Relaxed structures from a DFT study of the reaction GeH4(g) → GeH3* + H* (dissociative adsorption; GeH3 goes to the N atom and H to the Al atom) at two bonded surface atoms (bare Al and bare N) on clean AlN(11-20)

They can include metastable forms, forms that only their symmetry keeps from distorting, and reference structures, such as a clean host or a free molecule. Many lattices were held, and may come from another functional. Learned potentials proposed many of the starting structures, and made any amorphous part.

A slab (40 Al, 1 Ge, 20 H and 40 N atoms), relaxed in r2SCAN+rVV10 with the first 32 atoms held:
101
Lattice="10.7519 0 0 0 9.9456 0 0 0 25" pbc="T T F"
H 3.729 1.994 6
H 9.105 1.994 6
H 1.647 4.48 6
H 7.022 4.48 6
H 3.729 6.966 6
H 9.105 6.966 6
H 1.647 9.453 6
H 7.022 9.453 6
H 1.376 2.213 6.469
H 6.752 2.213 6.469
H 4 4.699 6.469
H 9.376 4.699 6.469
H 1.376 7.186 6.469
H 6.752 7.186 6.469
H 4 9.672 6.469
H 9.376 9.672 6.469
Al 0.896 0 7.3
Al 6.272 0 7.3
N 0.896 1.898 7.3
N 6.272 1.898 7.3
Al 4.48 2.486 7.3
Al 9.856 2.486 7.3
N 4.48 4.385 7.3
N 9.856 4.385 7.3
Al 0.896 4.973 7.3
Al 6.272 4.973 7.3
N 0.896 6.871 7.3
N 6.272 6.871 7.3
Al 4.48 7.459 7.3
Al 9.856 7.459 7.3
N 4.48 9.357 7.3
N 9.856 9.357 7.3
Al 3.559 0.019 8.845
Al 8.935 0.02 8.846
Al 1.816 2.508 8.845
Al 7.193 2.506 8.845
Al 3.559 4.995 8.845
Al 8.937 4.993 8.847
Al 1.816 7.479 8.845
Al 7.191 7.479 8.846
N 3.598 1.908 8.861
N 8.975 1.91 8.863
N 1.777 4.397 8.865
N 7.155 4.395 8.861
N 3.599 6.883 8.864
N 8.973 6.882 8.861
N 1.777 9.368 8.862
N 7.153 9.368 8.862
Al 0.883 0.016 10.392
Al 6.259 0.013 10.393
N 0.912 1.916 10.394
N 6.289 1.914 10.393
Al 4.493 2.498 10.389
Al 9.869 2.504 10.393
N 4.468 4.398 10.392
N 9.842 4.403 10.396
Al 0.885 4.989 10.401
Al 6.264 4.987 10.391
N 0.908 6.888 10.391
N 6.284 6.886 10.394
Al 4.489 7.473 10.402
Al 9.864 7.474 10.393
N 4.464 9.373 10.394
N 9.839 9.374 10.394
Al 3.568 0.001 11.993
Al 8.942 0.009 11.992
N 3.587 1.899 11.954
N 8.967 1.905 11.96
Al 1.808 2.496 11.993
Al 7.188 2.49 11.993
N 1.79 4.392 11.965
N 7.171 4.386 11.957
Al 3.57 4.977 11.982
Al 8.954 4.981 12
N 3.582 6.872 11.963
N 8.953 6.877 11.958
Al 1.801 7.466 11.988
Al 7.171 7.465 11.997
N 1.788 9.363 11.956
N 7.163 9.36 11.958
Al 0.734 0.111 13.312
Al 6.108 0.102 13.313
Al 4.647 2.587 13.302
Al 10.022 2.602 13.317
Al 6.118 5.081 13.306
Al 10.008 7.578 13.305
Al 0.762 5.08 13.36
Al 4.607 7.551 13.362
N 0.904 1.878 13.488
N 6.279 1.871 13.483
N 4.482 4.356 13.483
N 9.863 4.369 13.491
N 6.263 6.847 13.488
N 0.886 6.866 13.476
N 4.474 9.333 13.485
N 9.848 9.345 13.485
H 2.016 4.634 14.876
H 3.489 6.754 14.884
Ge 2.825 5.647 15.728
H 3.888 4.862 16.481
H 1.84 6.348 16.658

A slab (40 Al, 1 Ge, 20 H and 40 N atoms), relaxed in r2SCAN+rVV10 with the first 32 atoms held:
101
Lattice="10.7519 0 0 0 9.9456 0 0 0 25" pbc="T T F"
H 3.729 1.994 6
H 9.105 1.994 6
H 1.647 4.48 6
H 7.022 4.48 6
H 3.729 6.966 6
H 9.105 6.966 6
H 1.647 9.453 6
H 7.022 9.453 6
H 1.376 2.213 6.469
H 6.752 2.213 6.469
H 4 4.699 6.469
H 9.376 4.699 6.469
H 1.376 7.186 6.469
H 6.752 7.186 6.469
H 4 9.672 6.469
H 9.376 9.672 6.469
Al 0.896 0 7.3
Al 6.272 0 7.3
N 0.896 1.898 7.3
N 6.272 1.898 7.3
Al 4.48 2.486 7.3
Al 9.856 2.486 7.3
N 4.48 4.385 7.3
N 9.856 4.385 7.3
Al 0.896 4.973 7.3
Al 6.272 4.973 7.3
N 0.896 6.871 7.3
N 6.272 6.871 7.3
Al 4.48 7.459 7.3
Al 9.856 7.459 7.3
N 4.48 9.357 7.3
N 9.856 9.357 7.3
Al 3.557 0.019 8.842
Al 8.933 0.02 8.844
Al 1.814 2.51 8.844
Al 7.194 2.511 8.845
Al 3.563 4.994 8.844
Al 8.931 4.993 8.846
Al 1.814 7.479 8.845
Al 7.19 7.477 8.845
N 3.597 1.91 8.858
N 8.974 1.909 8.861
N 1.78 4.398 8.867
N 7.147 4.399 8.873
N 3.598 6.881 8.866
N 8.972 6.881 8.859
N 1.777 9.369 8.86
N 7.152 9.367 8.858
Al 0.877 0.016 10.387
Al 6.265 0.012 10.391
N 0.909 1.918 10.39
N 6.292 1.913 10.392
Al 4.502 2.493 10.377
Al 9.864 2.502 10.395
N 4.478 4.392 10.404
N 9.836 4.4 10.393
Al 0.877 4.99 10.398
Al 6.276 4.992 10.436
N 0.903 6.888 10.388
N 6.281 6.886 10.383
Al 4.495 7.478 10.396
Al 9.857 7.471 10.395
N 4.464 9.378 10.391
N 9.838 9.373 10.39
N 3.582 1.915 11.943
Al 3.567 5.001 11.924
N 7.165 9.349 11.948
N 1.786 9.367 11.947
Al 3.563 0.005 11.983
Al 8.94 0.002 11.991
N 8.969 1.898 11.963
Al 1.796 2.499 11.986
Al 7.194 2.498 11.996
N 1.802 4.397 11.961
N 7.146 4.386 12.001
Al 8.94 4.971 12
N 3.574 6.874 11.957
N 8.947 6.87 11.957
Al 7.155 7.447 11.995
Al 1.791 7.472 11.984
Al 0.734 0.106 13.312
Al 6.11 0.074 13.305
Al 4.651 2.529 13.288
Al 10.021 2.598 13.324
Al 0.757 5.089 13.348
Al 4.615 7.572 13.336
Al 9.999 7.569 13.31
N 6.27 1.845 13.459
N 0.909 1.875 13.486
N 4.439 4.354 13.533
N 9.878 4.364 13.47
N 6.231 6.85 13.455
N 0.887 6.869 13.471
N 4.454 9.35 13.481
N 9.849 9.339 13.48
Al 6.363 5.041 13.623
H 2.055 4.641 14.938
H 6.864 4.485 15.029
Ge 3.576 4.999 15.024
H 3.626 6.557 14.971
H 4.14 4.492 16.342

A slab (40 Al, 1 Ge, 20 H and 40 N atoms), relaxed in r2SCAN+rVV10 with the first 32 atoms held:
101
Lattice="10.7519 0 0 0 9.9456 0 0 0 25" pbc="T T F"
H 3.729 1.994 6
H 9.105 1.994 6
H 1.647 4.48 6
H 7.022 4.48 6
H 3.729 6.966 6
H 9.105 6.966 6
H 1.647 9.453 6
H 7.022 9.453 6
H 1.376 2.213 6.469
H 6.752 2.213 6.469
H 4 4.699 6.469
H 9.376 4.699 6.469
H 1.376 7.186 6.469
H 6.752 7.186 6.469
H 4 9.672 6.469
H 9.376 9.672 6.469
Al 0.896 0 7.3
Al 6.272 0 7.3
N 0.896 1.898 7.3
N 6.272 1.898 7.3
Al 4.48 2.486 7.3
Al 9.856 2.486 7.3
N 4.48 4.385 7.3
N 9.856 4.385 7.3
Al 0.896 4.973 7.3
Al 6.272 4.973 7.3
N 0.896 6.871 7.3
N 6.272 6.871 7.3
Al 4.48 7.459 7.3
Al 9.856 7.459 7.3
N 4.48 9.357 7.3
N 9.856 9.357 7.3
Al 3.56 0.022 8.845
Al 8.935 0.02 8.845
Al 1.816 2.508 8.845
Al 7.191 2.507 8.846
Al 3.56 4.993 8.845
Al 8.937 4.993 8.846
Al 1.816 7.479 8.845
Al 7.193 7.48 8.845
N 3.598 1.91 8.865
N 8.973 1.909 8.861
N 1.777 4.396 8.864
N 7.155 4.396 8.861
N 3.598 6.882 8.862
N 8.974 6.882 8.862
N 1.778 9.368 8.861
N 7.153 9.369 8.863
Al 0.882 0.012 10.39
Al 6.259 0.017 10.393
N 0.907 1.912 10.392
N 6.286 1.916 10.395
Al 4.491 2.502 10.4
Al 9.864 2.501 10.392
N 4.468 4.402 10.39
N 9.843 4.4 10.394
Al 0.886 4.987 10.4
Al 6.264 4.987 10.393
N 0.912 6.887 10.394
N 6.288 6.889 10.394
Al 4.492 7.476 10.391
Al 9.868 7.472 10.393
N 4.464 9.375 10.394
N 9.839 9.373 10.394
Al 3.566 0.009 11.994
Al 8.939 0.004 11.993
N 3.585 1.905 11.964
N 8.957 1.9 11.958
Al 1.805 2.491 11.983
Al 7.174 2.495 11.999
N 1.793 4.387 11.96
N 7.174 4.391 11.957
Al 3.574 4.98 11.986
Al 8.957 4.979 11.997
N 3.588 6.877 11.956
N 8.965 6.874 11.959
Al 1.807 7.461 11.994
Al 7.186 7.468 11.993
N 1.787 9.359 11.956
N 7.16 9.364 11.96
Al 0.728 0.102 13.304
Al 6.105 0.116 13.316
Al 10.01 2.596 13.307
Al 6.12 5.092 13.305
Al 4.643 7.57 13.311
Al 10.02 7.563 13.314
Al 4.614 2.595 13.357
Al 0.768 5.067 13.36
N 0.895 1.871 13.485
N 6.264 1.883 13.49
N 4.489 4.38 13.475
N 9.865 4.363 13.488
N 0.902 6.849 13.487
N 6.281 6.858 13.487
N 4.471 9.338 13.489
N 9.848 9.331 13.484
H 3.363 2.167 14.883
H 1.897 4.294 14.866
Ge 2.598 3.222 15.725
H 1.552 2.468 16.533
H 3.613 3.954 16.595

A slab (40 Al, 1 Ge, 20 H and 40 N atoms), relaxed in r2SCAN+rVV10 with the first 32 atoms held:
101
Lattice="10.7519 0 0 0 9.9456 0 0 0 25" pbc="T T F"
H 3.729 1.994 6
H 9.105 1.994 6
H 1.647 4.48 6
H 7.022 4.48 6
H 3.729 6.966 6
H 9.105 6.966 6
H 1.647 9.453 6
H 7.022 9.453 6
H 1.376 2.213 6.469
H 6.752 2.213 6.469
H 4 4.699 6.469
H 9.376 4.699 6.469
H 1.376 7.186 6.469
H 6.752 7.186 6.469
H 4 9.672 6.469
H 9.376 9.672 6.469
Al 0.896 0 7.3
Al 6.272 0 7.3
N 0.896 1.898 7.3
N 6.272 1.898 7.3
Al 4.48 2.486 7.3
Al 9.856 2.486 7.3
N 4.48 4.385 7.3
N 9.856 4.385 7.3
Al 0.896 4.973 7.3
Al 6.272 4.973 7.3
N 0.896 6.871 7.3
N 6.272 6.871 7.3
Al 4.48 7.459 7.3
Al 9.856 7.459 7.3
N 4.48 9.357 7.3
N 9.856 9.357 7.3
Al 3.559 0.02 8.845
Al 8.935 0.019 8.846
Al 1.817 2.507 8.845
Al 7.192 2.508 8.845
Al 3.561 4.994 8.846
Al 8.935 4.995 8.845
Al 1.814 7.479 8.846
Al 7.192 7.48 8.845
N 3.599 1.91 8.863
N 8.974 1.908 8.861
N 1.779 4.395 8.862
N 7.153 4.397 8.864
N 3.597 6.882 8.861
N 8.975 6.883 8.864
N 1.777 9.368 8.862
N 7.153 9.368 8.862
Al 0.882 0.013 10.393
Al 6.259 0.017 10.392
N 0.913 1.913 10.393
N 6.288 1.917 10.394
Al 4.493 2.503 10.393
Al 9.869 2.498 10.39
N 4.466 4.402 10.395
N 9.844 4.399 10.392
Al 0.888 4.988 10.392
Al 6.261 4.989 10.4
N 0.908 6.886 10.394
N 6.283 6.888 10.39
Al 4.488 7.474 10.392
Al 9.865 7.474 10.401
N 4.463 9.375 10.394
N 9.839 9.373 10.394
Al 3.565 0.008 11.993
Al 8.944 0.001 11.995
N 3.591 1.904 11.96
N 8.963 1.899 11.955
Al 1.811 2.49 11.993
Al 7.184 2.496 11.993
N 1.795 4.386 11.958
N 7.166 4.392 11.964
Al 3.578 4.981 11.999
Al 8.947 4.977 11.983
N 3.578 6.877 11.956
N 8.959 6.873 11.962
Al 1.796 7.465 11.997
Al 7.177 7.465 11.987
N 1.787 9.36 11.959
N 7.163 9.362 11.956
Al 0.732 0.103 13.314
Al 6.107 0.111 13.31
Al 4.645 2.602 13.315
Al 10.023 2.587 13.303
Al 0.743 5.082 13.308
Al 4.631 7.577 13.305
Al 6.137 5.08 13.358
Al 9.985 7.553 13.36
N 0.904 1.872 13.484
N 6.279 1.878 13.487
N 4.487 4.369 13.49
N 9.859 4.356 13.483
N 0.887 6.849 13.487
N 6.262 6.865 13.475
N 4.47 9.344 13.487
N 9.849 9.335 13.489
H 7.385 4.638 14.873
H 8.855 6.757 14.88
Ge 8.163 5.674 15.729
H 9.21 4.902 16.519
H 7.155 6.387 16.624

A slab (40 Al, 1 Ge, 20 H and 40 N atoms), relaxed in r2SCAN+rVV10 with the first 32 atoms held:
101
Lattice="10.7519 0 0 0 9.9456 0 0 0 25" pbc="T T F"
H 3.729 1.994 6
H 9.105 1.994 6
H 1.647 4.48 6
H 7.022 4.48 6
H 3.729 6.966 6
H 9.105 6.966 6
H 1.647 9.453 6
H 7.022 9.453 6
H 1.376 2.213 6.469
H 6.752 2.213 6.469
H 4 4.699 6.469
H 9.376 4.699 6.469
H 1.376 7.186 6.469
H 6.752 7.186 6.469
H 4 9.672 6.469
H 9.376 9.672 6.469
Al 0.896 0 7.3
Al 6.272 0 7.3
N 0.896 1.898 7.3
N 6.272 1.898 7.3
Al 4.48 2.486 7.3
Al 9.856 2.486 7.3
N 4.48 4.385 7.3
N 9.856 4.385 7.3
Al 0.896 4.973 7.3
Al 6.272 4.973 7.3
N 0.896 6.871 7.3
N 6.272 6.871 7.3
Al 4.48 7.459 7.3
Al 9.856 7.459 7.3
N 4.48 9.357 7.3
N 9.856 9.357 7.3
Al 3.559 0.02 8.845
Al 8.935 0.02 8.845
Al 1.817 2.507 8.845
Al 7.192 2.509 8.846
Al 3.561 4.993 8.847
Al 8.935 4.993 8.846
Al 1.816 7.479 8.845
Al 7.192 7.479 8.845
N 3.598 1.909 8.862
N 8.974 1.909 8.862
N 1.778 4.395 8.862
N 7.152 4.397 8.866
N 3.598 6.882 8.862
N 8.974 6.882 8.862
N 1.777 9.368 8.862
N 7.154 9.368 8.861
Al 0.883 0.015 10.392
Al 6.26 0.015 10.391
N 0.911 1.915 10.393
N 6.288 1.915 10.393
Al 4.493 2.503 10.391
Al 9.868 2.501 10.391
N 4.465 4.401 10.395
N 9.842 4.401 10.395
Al 0.886 4.987 10.393
Al 6.261 4.987 10.404
N 0.91 6.887 10.393
N 6.287 6.887 10.391
Al 4.492 7.472 10.392
Al 9.867 7.473 10.392
N 4.465 9.373 10.393
N 9.84 9.374 10.394
Al 3.567 0.005 11.991
Al 8.943 0.006 11.993
N 3.587 1.901 11.955
N 8.963 1.901 11.959
Al 1.81 2.494 11.992
Al 7.183 2.495 11.994
N 1.793 4.389 11.96
N 7.165 4.389 11.967
Al 3.579 4.979 12
Al 8.942 4.978 11.993
N 3.584 6.874 11.956
N 8.962 6.874 11.959
Al 1.807 7.464 11.991
Al 7.178 7.463 11.992
N 1.787 9.36 11.957
N 7.165 9.36 11.955
Al 0.736 0.11 13.312
Al 6.106 0.103 13.309
Al 4.641 2.599 13.307
Al 10.022 2.596 13.307
Al 0.737 5.084 13.312
Al 4.64 7.569 13.307
Al 10.016 7.571 13.311
Al 6.145 5.072 13.377
N 0.902 1.877 13.484
N 6.273 1.87 13.483
N 4.485 4.365 13.49
N 9.855 4.363 13.489
N 0.897 6.851 13.485
N 6.271 6.859 13.479
N 4.469 9.336 13.485
N 9.852 9.338 13.486
H 7.191 4.419 14.852
Ge 6.723 4.364 16.335
H 6.068 3.013 16.541
H 5.778 5.523 16.59
H 8.021 4.507 17.117

A slab (40 Al, 1 Ge, 20 H and 40 N atoms), relaxed in r2SCAN+rVV10 with the first 32 atoms held:
101
Lattice="10.7519 0 0 0 9.9456 0 0 0 25" pbc="T T F"
H 3.729 1.994 6
H 9.105 1.994 6
H 1.647 4.48 6
H 7.022 4.48 6
H 3.729 6.966 6
H 9.105 6.966 6
H 1.647 9.453 6
H 7.022 9.453 6
H 1.376 2.213 6.469
H 6.752 2.213 6.469
H 4 4.699 6.469
H 9.376 4.699 6.469
H 1.376 7.186 6.469
H 6.752 7.186 6.469
H 4 9.672 6.469
H 9.376 9.672 6.469
Al 0.896 0 7.3
Al 6.272 0 7.3
N 0.896 1.898 7.3
N 6.272 1.898 7.3
Al 4.48 2.486 7.3
Al 9.856 2.486 7.3
N 4.48 4.385 7.3
N 9.856 4.385 7.3
Al 0.896 4.973 7.3
Al 6.272 4.973 7.3
N 0.896 6.871 7.3
N 6.272 6.871 7.3
Al 4.48 7.459 7.3
Al 9.856 7.459 7.3
N 4.48 9.357 7.3
N 9.856 9.357 7.3
Al 3.555 0.021 8.842
Al 8.935 0.024 8.845
Al 1.809 2.508 8.849
Al 7.194 2.509 8.842
Al 3.564 4.991 8.846
Al 8.934 4.992 8.838
Al 1.815 7.481 8.847
Al 7.194 7.478 8.845
N 3.592 1.91 8.858
N 8.974 1.911 8.866
N 1.784 4.398 8.863
N 7.148 4.398 8.865
N 3.599 6.879 8.866
N 8.976 6.882 8.86
N 1.776 9.37 8.865
N 7.153 9.366 8.859
Al 0.878 0.022 10.396
Al 6.262 0.006 10.39
N 0.905 1.92 10.396
N 6.277 1.906 10.38
Al 4.486 2.49 10.383
Al 9.86 2.499 10.417
N 4.476 4.39 10.409
N 9.849 4.399 10.369
Al 0.886 4.99 10.39
Al 6.271 4.991 10.416
N 0.915 6.891 10.399
N 6.284 6.887 10.39
Al 4.498 7.479 10.389
Al 9.866 7.48 10.393
N 4.458 9.377 10.394
N 9.84 9.378 10.391
Al 3.584 5.001 11.947
N 8.963 6.873 11.947
N 7.166 9.337 11.948
Al 3.557 0.006 11.99
Al 8.942 0.007 11.996
N 3.552 1.911 11.951
N 8.958 1.902 11.975
Al 1.753 2.5 12.013
Al 7.189 2.489 11.963
N 1.821 4.398 11.961
N 7.158 4.378 11.953
Al 8.95 4.976 11.953
N 3.592 6.876 11.965
Al 7.178 7.436 12.001
Al 1.807 7.484 11.999
N 1.779 9.379 11.97
Al 0.706 0.135 13.328
Al 6.125 0.079 13.301
Al 4.628 2.506 13.29
Al 0.734 5.11 13.278
Al 4.673 7.577 13.295
Al 10.015 7.554 13.319
N 6.254 1.847 13.43
N 9.876 4.414 13.414
N 0.837 1.907 13.504
Al 9.897 2.614 13.463
N 4.52 4.339 13.515
N 6.266 6.809 13.487
N 0.92 6.868 13.493
N 4.477 9.34 13.476
N 9.842 9.321 13.482
Al 6.389 4.992 13.567
H 4.048 4.649 14.366
H 8.628 2.536 14.848
Ge 7.662 3.749 15.405
H 8.699 4.445 16.313
H 6.86 2.856 16.391

A slab (40 Al, 1 Ge, 20 H and 40 N atoms), relaxed in r2SCAN+rVV10 with the first 32 atoms held:
101
Lattice="10.7519 0 0 0 9.9456 0 0 0 25" pbc="T T F"
H 3.729 1.994 6
H 9.105 1.994 6
H 1.647 4.48 6
H 7.022 4.48 6
H 3.729 6.966 6
H 9.105 6.966 6
H 1.647 9.453 6
H 7.022 9.453 6
H 1.376 2.213 6.469
H 6.752 2.213 6.469
H 4 4.699 6.469
H 9.376 4.699 6.469
H 1.376 7.186 6.469
H 6.752 7.186 6.469
H 4 9.672 6.469
H 9.376 9.672 6.469
Al 0.896 0 7.3
Al 6.272 0 7.3
N 0.896 1.898 7.3
N 6.272 1.898 7.3
Al 4.48 2.486 7.3
Al 9.856 2.486 7.3
N 4.48 4.385 7.3
N 9.856 4.385 7.3
Al 0.896 4.973 7.3
Al 6.272 4.973 7.3
N 0.896 6.871 7.3
N 6.272 6.871 7.3
Al 4.48 7.459 7.3
Al 9.856 7.459 7.3
N 4.48 9.357 7.3
N 9.856 9.357 7.3
Al 3.556 0.02 8.841
Al 8.936 0.016 8.846
Al 1.815 2.507 8.845
Al 7.196 2.51 8.844
Al 3.563 4.995 8.847
Al 8.934 4.997 8.842
Al 7.194 7.479 8.839
N 3.599 1.912 8.862
N 8.975 1.906 8.859
N 1.783 4.395 8.866
N 7.149 4.397 8.87
N 3.592 6.881 8.862
N 8.975 6.883 8.864
Al 1.807 7.479 8.85
N 1.776 9.369 8.862
N 7.152 9.369 8.857
Al 0.877 0.012 10.393
Al 6.262 0.018 10.386
N 0.916 1.916 10.394
N 6.289 1.918 10.393
Al 4.502 2.503 10.38
Al 9.868 2.494 10.391
N 4.475 4.402 10.415
N 9.844 4.393 10.381
Al 0.885 4.985 10.396
Al 6.272 4.995 10.421
N 0.9 6.88 10.393
N 6.273 6.889 10.369
Al 4.484 7.479 10.388
Al 9.854 7.466 10.42
N 4.46 9.381 10.392
N 9.841 9.367 10.389
N 8.97 1.877 11.948
N 7.164 9.361 11.937
Al 3.553 0.024 11.977
N 3.593 1.928 11.952
Al 1.8 2.489 11.998
Al 7.206 2.492 11.989
N 1.82 4.39 11.977
N 7.146 4.383 11.982
Al 3.583 5.011 11.96
Al 8.939 4.97 11.972
N 3.548 6.885 11.958
N 8.94 6.863 11.965
Al 1.753 7.469 12.004
Al 7.161 7.465 11.963
N 1.784 9.362 11.953
Al 8.952 9.923 11.996
Al 0.717 0.071 13.322
Al 6.134 0.086 13.31
Al 4.675 2.515 13.303
Al 10.026 2.556 13.306
Al 0.717 5.093 13.296
Al 4.604 7.642 13.267
N 9.873 4.318 13.424
N 6.191 6.904 13.404
N 0.913 1.844 13.486
N 6.308 1.859 13.484
N 4.549 4.354 13.536
Al 6.373 5.109 13.55
N 0.856 6.853 13.491
Al 9.89 7.496 13.483
N 9.836 9.308 13.489
N 4.455 9.405 13.481
H 4.054 4.655 14.378
H 8.913 6.672 14.841
Ge 7.937 5.499 15.48
H 8.999 4.696 16.256
H 7.316 6.429 16.561
